Calculated properties

Crystal, Space group, Case, Theory, Remark, Result, expt.
Rb2Sb2Te5, P-1, -, r²SCAN+rVV10, -, mean atomic volume 39.8 Å³/atom, -
Zr4AlC3, P6_3/mmc, -, r2SCAN, -, density 5.81 g/cm³; E_compound − E_competing phases 16 meV/atom; crystal binding energy relative to isolated atoms 7.04 eV per atom; Fermi-level density of states 0.18 per eV per atom, -
tetragonal rutile SnO2, -, -, HSE06, -, magnetization M 0.00 μ_B/atom, -
Hf3Zn5, Cmcm, (0 0 1) surface plane, r2SCAN, -, surface energy σ 1.77 J m⁻², -
Ba3Lu2O7, I4/mmm, -, r2SCAN, the magnetic order is undecided, magnetization M 0.17 μ_B/atom, -
Sr3InP3, Pnma, -, r2SCAN, -, magnetization M 0.00 μ_B/atom, -
Zr2Rh5Ga, Pbam, (2 0 1) surface plane, r2SCAN, -, E_vac − EF 4.48 eV, -
AlPO4, P2_1, -, HSE06, -, computed energy gap 7.44 eV, AlPO4 (phase not stated): optical gap 8.1 eV
Ca2AuSi2, C2/m, -, r2SCAN, -, computed energy gap 0.00 eV, -
Sr4LaO(BO3)3, Cm, -, r2SCAN, -, K0 92 GPa, -
Y12Ni6Pb, Im-3, (110) surface, r2SCAN, -, surface energy σ 1.14 J m⁻², -
LiB6C, Amm2, -, HSE06, -, computed energy gap 2.05 eV, -
Y2SiSe, I4_1/amd, -, r²SCAN+rVV10, -, formation energy from the elements -1.54 eV per atom, -
MnNi2, Cmmm, (0 1 0) surface plane, r2SCAN, -, surface energy σ 2.27 J m⁻², -
TiSnO4, Cmmm, -, HSE06, -, computed direct gap Eg^dir 3.40 eV, -
CuAl2-type Ta2Ni, I4/mcm, "(332) surface, no spin", r2SCAN, -, surface energy σ 2.86 J m⁻², -